Simulation summary

When Sc substituting for V in V in Im-3m (1 in 32) is calculated with r2SCAN meta-GGA, the a-axis length is 3.002 Å, the mean dopant-site bond length (CN = 8) is 2.724 Å and the relative variation of the volume per atom is 1.964 %.
When TaTiSi in I4/mmm is calculated with r2SCAN meta-GGA, the a-axis length is 3.759 Å, the c is 14.05 Å, the calculated density is 8.592 g cm⁻³, the mean nearest-neighbour (NN) spacing is 2.609 Å and the mean interatomic distance between titanium and its 5 nearest neighbouring atoms is 2.680 Å.
We ran r2SCAN meta-GGA on Mo substituting for Cd in chalcopyrite CdSiAs2 in I-42d (10% Mo) and found that its a-axis length is 5.865 Å, its c is 11.06 Å, its mean dopant-site bond length (CN = 4) is 2.458 Å and its relative variation of the volume per atom is -0.770 %.
We ran r2SCAN meta-GGA on a zinc substitutional on gallium (Zn_Ga) (site 3 of 3) in Ga₄Cu₃PdY₂ in C222 (1/12 substitution) and found that its a-axis length is 5.775 Å, its cell parameter along the b axis is 5.792 Å, its c is 10.24 Å, its mean dopant-site bond length (CN = 5) is 2.464 Å and its relative variation of the volume per atom is -0.119 %.
When an iridium substitutional on arsenic (Ir_As) (site 3 of 4) in AsS₂ in P2₁ (1/8 substitution) is calculated with r2SCAN+rVV10, the a-axis length is 7.032 Å, the cell parameter along the b axis is 10.11 Å, the c is 7.530 Å, the mean dopant-site bond length (CN = 3) is 2.335 Å and the relative variation of the volume per atom is -5.796 %.
We ran r2SCAN meta-GGA on a manganese substitutional on niobium (Mn_Nb) (12-fold site) in Nb₃Be₂ in P4/mbm (1/18 substitution) and found that its a-axis length is 6.455 Å, its c is 3.354 Å, its mean dopant-site bond length (CN = 12) is 2.753 Å and its relative variation of the volume per atom is -1.871 %.
When a bromine substitutional on carbon (Br_C) (5-fold site) in rhombohedral Al₄C₃ in R3̄m (1/27 substitution) is calculated with r2SCAN meta-GGA, the a-axis length is 3.372 Å, the c is 25.09 Å, the mean dopant-site bond length (CN = 5) is 2.518 Å and the relative variation of the volume per atom is 2.807 %.
When a cadmium substitutional on aluminum (Cd_Al) in L21 AlCo₂Ta (1/8 substitution) is calculated with DFT (PBEsol), the a-axis length is 5.906 Å, the mean dopant-site bond length (CN = 8) is 2.632 Å and the relative variation of the volume per atom is 0.908 %.
We ran DFT (PBEsol) on a sulfur substitutional on oxygen (S_O) in InNi₂O₄ in I4₁/amd (1/16 substitution) and found that its a-axis length is 6.033 Å, its c is 8.583 Å, its mean dopant-site bond length (CN = 4) is 2.229 Å and its relative variation of the volume per atom is 3.350 %.
We ran HSE06 hybrid DFT on a manganese substitutional on gold (Mn_Au) in AuNa₃O₂ in P4₂/mnm (1/8 substitution) and found that its a-axis length is 9.699 Å, its c is 4.583 Å, its mean dopant-site bond length (CN = 2) is 1.833 Å and its relative variation of the volume per atom is 0.015 %.
When a gallium substitutional on mercury (Ga_Hg) (site 3 of 4) in Zn₃Hg₄Se₂Te₅ in Cm (1/12 substitution) is calculated with r2SCAN meta-GGA, the a-axis length is 7.623 Å, the cell parameter along the b axis is 4.437 Å, the c is 25.45 Å, the mean dopant-site bond length (CN = 4) is 2.598 Å and the relative variation of the volume per atom is -0.385 %.
We ran r2SCAN meta-GGA on Cu substituting for Mg (14-fold site) in Mg2Au4AgZn in P4/mmm (1 in 8) (remark: doubtful: the k-mesh, or the interpolation on it, may be too coarse) and found that its a-axis length is 4.303 Å and its c is 7.234 Å.
When a silicon substitutional on indium (Si_In) in MAX-phase InZr₂N (1/8 substitution) is calculated with r2SCAN meta-GGA, the a-axis length is 3.282 Å, the c is 14.77 Å, the mean dopant-site bond length (CN = 12) is 3.152 Å and the relative variation of the volume per atom is -1.459 %.
When AlCuSTe in I2₁2₁2₁ is calculated with r2SCAN meta-GGA, the a-axis length is 5.679 Å, the cell parameter along the b axis is 5.695 Å and the c is 11.18 Å.
We ran r2SCAN meta-GGA on a platinum substitutional on silver (Pt_Ag) in SnAgAu₂ in P4/mmm (1/8 substitution) and found that its a-axis length is 3.652 Å, its c is 5.753 Å, its mean dopant-site bond length (CN = 10) is 2.900 Å and its relative variation of the volume per atom is -0.602 %.
When a bismuth substitutional on tin (Bi_Sn) in TiSnO₃ in Pm (1/6 substitution) is calculated with r2SCAN meta-GGA, the a-axis length is 3.811 Å, the cell parameter along the b axis is 3.817 Å, the c is 4.549 Å, the mean dopant-site bond length (CN = 4) is 2.368 Å and the relative variation of the volume per atom is 0.122 %.
When La3P2 in R-3m is calculated with r2SCAN meta-GGA, the a-axis length is 4.219 Å, the c is 31.76 Å, the calculated density is 4.872 g cm⁻³, the mean nearest-neighbour (NN) spacing is 2.924 Å and the shortest nearest-neighbor distance is 2.898 Å.
We ran r2SCAN meta-GGA on MnPdLaGe₂ in I4̄m2 and found that its a-axis length is 4.282 Å and its c is 10.66 Å.
We ran r2SCAN meta-GGA on B substituting for Zn (site 1 of 2) in ZnAs2 in P21/c (1 in 16) and found that its a-axis length is 9.182 Å, its cell parameter along the b axis is 7.624 Å, its c is 8.023 Å, its mean dopant-site bond length (CN = 4) is 2.171 Å and its relative variation of the volume per atom is -1.766 %.
When Co substituting for Ni in Fe3NiN in Pm-3m (1 in 8) is calculated with DFT (PBEsol), the a-axis length is 3.701 Å, the mean dopant-site bond length (CN = 12) is 2.608 Å and the relative variation of the volume per atom is 0.051 %.
When AuNb₂Ta₃ in P4/mmm is calculated with r2SCAN meta-GGA, the a-axis length is 3.354 Å, the c is 9.537 Å, the calculated density is 14.33 g cm⁻³, the mean nearest-neighbour (NN) spacing is 2.832 Å and the shortest nearest-neighbor distance is 2.808 Å.
We ran r2SCAN meta-GGA on an indium substitutional on aluminum (In_Al) (site 2 of 2) in D022 Al₃Nb in I4/mmm (with 2.08% indium) and found that its a-axis length is 3.841 Å, its c is 8.603 Å, its mean dopant-site bond length (CN = 12) is 2.877 Å and its relative variation of the volume per atom is 0.635 %.
We ran HSE06 hybrid DFT on Ag₁₁ScO₁₈ in P1 and found that its a-axis length is 7.670 Å, its cell parameter along the b axis is 7.784 Å and its c is 8.174 Å.
When SnCoTi in P6₃/mmc is calculated with r2SCAN meta-GGA, the a-axis length is 4.405 Å, the c is 5.488 Å, the calculated density is 8.122 g cm⁻³, the mean nearest-neighbour (NN) spacing is 2.610 Å and the shortest nearest-neighbor distance is 2.543 Å.